Within PBEsol+D3(BJ), the InAlPSb (11-20) surface (No. 156) (d_slab = 6.3 Å) is found to have a calculated electronic band gap of 0.7 eV.

the HfTiGe (10-10) surface (No. 189) (d_slab = 12.1 Å) was studied in PET-OMat-S (machine-learned potential), where its E_surf equals 2.0 J/m^2.

Within PET-OMat-S (machine-learned potential), Nb3WMo2 (No. 8) is found to have a bulk modulus B_0 of 217 GPa.

Within TM, substitutional Mo on the Ta site (MoTa) in HfTaAg (No. 129) (site fraction 1/8) (remark: doubtful: it includes the strain energy of another functional's geometry) is found to have a substitution energy of -0.3 eV.